underdense amorphous InGaZnO<sub>4</sub> of density 4.75 g/cm³, O atom (bonded to 2 In and 1 Zn at 1.87 to 2.10 Å), non-defective cell, melt-quench realization 7 / LAK on r²SCAN geometries (remark: such values missed their lab check; a learned potential made the glass) / ¹⁷O quadrupole coupling constant (C_Q) 4.17 MHz